Simulation summary

DD-r2SCANH with spin-orbit coupling run on wurtzite GaAs in P63mc finished: excess of the smallest direct bandgap over the fundamental bandgap at the DD-r2SCANH level = 0.00 eV
DD-r2SCANH run on Li2O (dilithium oxide) in I4_1/amd finished: excess of the smallest direct bandgap over the fundamental bandgap at the DD-r2SCANH level = 0.00 eV